First-principles data

bare Ge(100), with buckled dimers (p(2×2)), C atom (bonded to 2 H, C and Ga; C-C 1.52 Å, C-Ga 2.07 Å) of intact adsorbed GaEt3, coverage 0.78 per nm² by PBEsol ΔSCF on r2SCAN+rVV10 geometries (remark: not checked against measurements; at best metastable, as a reacted form is lower) -> core-level binding-energy shift of C 1s with respect to C bonded to 2 H, C and Ga in GaEt3 vapor -1.36 eV
cubic OsSi (space group Pm-3m), isolated 2.97 nm thick (111) slab, 35 atomic planes, both outermost planes Si, [10-1] transport at 300 K by PBEsol + non-self-consistent spin-orbit coupling on rescaled r2SCAN geometries (remark: not checked against measurements) -> ballistic conductance per unit width for a Fermi level shift of -0.2 eV 15.7 G₀/nm, ballistic conductance per unit width for a Fermi level shift of -0.1 eV 12.9 G₀/nm, ballistic conductance per unit width for a Fermi level shift of +0.1 eV 9.98 G₀/nm, ballistic conductance per unit width for a Fermi level shift of +0.2 eV 9.36 G₀/nm
the reaction Rh(acac)(cod)* → Rh(CH3C(O)CHC(CH2)O)(cod)* + H* on Rh(100), acac: acetylacetonate, cod: 1,5-cyclooctadiene by harmonic transition-state theory on optB88-vdW//rev-vdW-DF2 (remark: the same calculation in rev-vdW-DF2 missed its lab check on barriers; a bond is so stretched that an adsorbate may be little more than its pieces) -> log10 of the reverse reaction rate per site in s⁻¹ at unit coverages and 300 °C 3.8
4H-SiC(000-1), with one H on each top C atom, after replacing 9.2 H per nm² by F, 0.98 nm² cell by r2SCAN+rVV10 (remark: a rebuilt layer, which a real surface needn't reach; on the hexagonally stacked one of this polytype's two terraces; this coverage is unstable against its neighbours, or a lower structure was missed) -> average Bader charge on added F atoms coordinated to 1 Si -0.86 e, mean bonded F-Si interatomic distance, added F attached to 1 Si 1.588 Å
amorphous mixed oxide of indium, gallium and zinc in the atomic proportions 2:1:3, O atom (bonded to 1 Ga and 2 Zn at 1.80 to 1.92 Å), pristine structure from quench run 7 by r²SCAN (remark: such values missed their lab check; a learned potential made the glass) -> ¹⁷O quadrupolar coupling constant C_Q 5.18 MHz, quadrupole asymmetry parameter η 0.29
V_S–N complex near the a-HfO2/1L-WS2 interface, within 1L WS2, 1.5 Å away from interface no. 1 by TASK (remark: one site in one model; the same calculation in HSE06 missed its lab check) -> defect level (+1/0) above the valence band edge of monolayer WS2 0.10 eV, defect level (0/-1) above the valence band edge of monolayer WS2 0.60 eV
capture of a free electron by vapor-phase Fe(CO)2(NO) with dissociation to Fe(CO)(NO)⁻ + CO by CCSD(T)//ωB97X-D3(BJ) (remark: not checked against measurements; some of this molecule's thresholds have a large triples correction) -> thermochemical threshold Eth(0 K) 0.05 eV
β-Ga2O3 (space group C2/m), Ti on Ga's site next to Zn on Ga's site, charge 0, on the Ga site with 6 O at 1.94 to 2.07 Å, atom: O with 1 Ti at 1.82 Å, 1 Ga at 1.85 Å and 1 Zn at 2.14 Å, 1.8 Å from the defect by HSE06 ΔSCF on r2SCAN geometries (remark: such values missed their lab check) -> O 1s BE shift referenced to the same crystallographic site in the pristine host 0.15 eV, O 1s core-level binding energy shift relative to the average over O sites in the perfect crystal -0.08 eV
H-covered Ru(0001) (θ = 1 ML, fcc sites), N atom (bonded to 3 C and Al) of intact adsorbed AlH3(NMe3), surface concentration Γ = 0.99 nm⁻² by RPBE ΔSCF on r2SCAN+rVV10 geometries (remark: its lab check passed, but had no case like this; the hole is probably overscreened in this small cell) -> N 1s binding energy (referenced to the Fermi level, calibrated to one measured line) 401.27 eV
monoclinic ZrO2, vanadium-on-Zr substitution, charge -1, spin 1, about C1 symmetry, nucleus: O with 3 Zr at 2.13 to 2.21 Å and 1 V at 2.33 Å, 2.33 Å from the atom with the most spin by r2SCAN on HSE06 geometries (remark: in a test radical the isotropic part was over 25% off the all-electron value) -> isotropic part of the ¹⁷O hyperfine tensor 0.80 MHz, axial component of the ¹⁷O hyperfine tensor, (A∥ − A_iso)/2 0.98 MHz
amorphous mixed oxide of indium, gallium and zinc in the atomic proportions 3:2:1, O atom (neighbours Ga at 1.88 Å (which has 4 O), In at 2.13 Å (6 O), In at 2.26 Å (6 O)), pristine, quenched model 5, 1 eV broadening, energies calibrated against the measured ZnO peak by LAK with a full core hole on r2SCAN geometries (remark: such values missed their lab check; a learned potential made the glass) -> leading-edge position of the O K-edge XAS at σ_abs = 0.25 Mb 531.87 eV, O K-edge XAS centroid (528–548 eV) 537.95 eV, position of the only O K-edge absorption peak 534.1 eV
amorphous Ga-Zn mixed oxide with a molar Ga-to-Zn ratio of 2:1, O atom (bonded to 2 Ga and 2 Zn; 3.74 Å from the defect) at an O vacancy holding one H (charge +1; as H on metal; the missing O was bonded to 2 Ga and 1 Zn; nearest metals Ga at 1.7 Å, Zn at 1.8 Å, Ga at 3.0 Å, Zn at 3.3 Å and Ga at 3.5 Å) by r²SCAN (remark: such values missed their lab check; a learned potential made the glass) -> ¹⁷O quadrupolar coupling constant C_Q -2.61 MHz, quadrupole asymmetry parameter η 0.75
GeSe2 (amorphous), reaction Se-Se + H2 → Se-H + H-Se of one molecule with one Se-Se bond, at one typical 2.34 Å bond, attacked Se bonded to 1 Se and 1 Ge, leaving Se bonded to 1 Se and 1 Ge at 102° to the bond by PBE0-D3(BJ) on r2SCAN+rVV10 geometries (remark: barely checked against measurements; a learned potential made the glass; other bonds change too; probably about 0.2 eV too low, to judge by coupled cluster on molecules) -> energy of the transition state with respect to the separated reactants (free molecule and glass) 2.10 eV, E_act with respect to the molecule's most favorable state next to the bond 2.06 eV
tetragonal HfSiO4 (space group I41/amd), Sc-on-Hf substitution, charge +1, spin 1, about C1 symmetry, nucleus: Sc with 8 O at 2.05 to 2.77 Å, part of the defect, 2.29 Å from the atom with the most spin by PBEsol on HSE06 geometries (remark: a lower, rearranged state exists) -> site spin magnetisation (Voronoi-cell integration) -0.006 electrons
dissociation of adsorbed SiH3N(CH3)2 into adsorbed N(CH3)2 and SiH3 on the Si-terminated TaSi2(10-12) surface precovered with 11.8 silicon atoms per nm², slab area 1.53 × 10⁻¹⁴ cm² per cell by RPBE//rev-vdW-DF2 -> Ea from the adsorbed reactant 0.48 eV, reverse barrier referenced to the products adsorbed separately 1.43 eV, transition-state energy referenced to the vapor-phase reactant 0.39 eV
gas-phase dissociative electron attachment e⁻ + WCl5(OtBu) → WCl4(OtBu) + Cl⁻ by ωB97M-V//ωB97X-D3(BJ) (remark: not checked against measurements; far from the other functionals) -> thermochemical threshold Eth(0 K) -1.54 eV
amorphous mixed oxide of indium, gallium and zinc in the atomic proportions 3:1:1, In atom (bonded to 6 O at 2.06 to 2.32 Å), pristine structure from quench run 6 by HSE06 on r2SCAN geometries (remark: such values missed their lab check, which had only other elements; a learned potential made the glass) -> ¹¹⁵In NQCC (C_Q) -326 MHz
the reaction MoO2Cl2* → MoO2Cl* + Cl* on Mo(321) precovered with 7.2 Cl per nm², 1.11 nm² cell by harmonic transition-state theory on r2SCAN+rVV10//rev-vdW-DF2 (remark: the same calculation in rev-vdW-DF2 missed its lab check on clean surfaces' barriers; the layer rearranges into a higher form than its reference, and a lower one may exist; the saddle is mainly another motion than the bond's breaking; may be too fast, as any rise to the separated fragments isn't counted) -> decadic logarithm of the forward rate coefficient in s⁻¹ at 200 °C 7.8, decadic logarithm of the forward rate coefficient in s⁻¹ at 300 °C 8.7, decadic logarithm of the forward rate coefficient in s⁻¹ at 400 °C 9.3, log10 of the probability of reaction per impinging gas molecule at 300 °C, provided the layer does not block it 0.0
amorphous In-Ga mixed oxide with a molar In-to-Ga ratio of 1:5, Ga atom (bonded to 4 O at 1.81 to 1.90 Å), pristine structure from quench run 7 by r²SCAN (remark: such values missed their lab check; a learned potential made the glass) -> quadrupole interaction constant C_Q of the ⁷¹Ga nucleus 15.5 MHz, quadrupole asymmetry parameter η 0.78
CeO2 (space group Fm-3m), fluorite-type structure, in tension along [100], other stresses relaxed by RPBE -> true tensile stress at 1% strain 2.74 GPa, true tensile stress at 2.5% strain 6.75 GPa, true tensile stress at 5% strain 13.2 GPa
the reaction cyclo[CH(SiI3)CHCHCHCH]* → cyclo[CH(SiI2)CHCHCHCH]* + I* on Si-terminated ZrSi2(021) (axes c < a < b) by optB88-vdW//rev-vdW-DF2 (remark: not checked against measurements) -> ΔE_rxn (species adsorbed separately) -0.97 eV
excess Nb atom in non-crystalline Si3N4, q = 0, mean over supercells by r²SCAN (remark: a learned potential made the glass; an electronic state is unsure; the guest binds to a flaw of the glass in some cells) -> Bader charge of niobium (Nb) at the beginning of the diffusion hop 1.48 e, net spin moment at the initial site of the migration path 2 μB, dNN(Nb) in the initial state of migration 2.17 Å, lattice strain energy of the amorphous network before the migration jump 4.71 eV
monoclinic P21/c HfO2 co-doped with Y (6.25%) and P (6.25%) on the cation sublattice, fully relaxed, single Hf28Y2P2O64 SQS by r2SCAN+rVV10 -> mass density 9.306 g/cm³, effective polar optical phonon frequency 341 cm^-1
single Mg adatom on the Ag(100) surface by r2SCAN+rVV10 -> d_min(adatom–Ag) at the lowest-energy adsorption site 2.73 Å, height above the topmost atom of the clean surface at the most stable adsorption site 1.81 Å, Bader partial charge at the energetically preferred site 1.09 e, adatom spin moment magnitude (Hirshfeld) at the preferred adsorption site 0.00 μB